transition-state theory on CCSD(T)//PBE0-D3(BJ) predicts that the gas-phase reaction Zr(NiPr2)(OMe)3 → ZrH(OMe)3 + iPrN=CMe2 (remark: not checked against measurements; the saddle lies below the separated products) has a log10 of the high-pressure rate constant in s⁻¹ (300 °C) of -2.0 and a log10 of the high-pressure rate constant in s⁻¹ (400 °C) of 0.3.